Calculated properties

| formula | symmetry | system | theory | remark | result |
|---|---|---|---|---|---|
| KNaPb2Br6 | R3 | +2.4% uniaxial strain along [1-100] | r2SCAN+rVV10 | - | elastic strain energy 0.696 meV per atom; longitudinal stress in uniaxial tension (+) or compression (−) 0.273 GPa |
| Ca$_2$YAgSe$_4$ | No. 10 | - | PBEsol | doubtful | average ε$_∞$ 7.531; direction-averaged n(0) 2.744 |
| Ba$_2$TlTaO$_6$ | No. 225 | - | HSE06 | - | computed band gap E$_g$ 4.05 eV |
| Sr3AsBr3 | Pm-3m, no. 221 | - | LDA | - | lowest zone-center optical phonon frequency (negative if imaginary) 27.03 cm^-1; optical birefringence (extraordinary minus ordinary) 0.000 |